First-principles data

Task: estimate the ωB97M-V//ωB97X-D3(BJ) result for the gas-phase dissociation Ru(cod)(CO)2⁺ → Ru(cod)(CO)⁺ + CO (cod: 1,5-cyclooctadiene) (remark: not checked against measurements; far from the other functionals).
Answer: E_diss at 0 K 1.58 eV

Task: estimate the ωB97M-V//ωB97X-D3(BJ) result for the gas-phase dissociation ReO3Me⁺ (rearranged) → ReO2Me + O⁺ (remark: not checked against measurements).
Answer: E_diss at 0 K 9.91 eV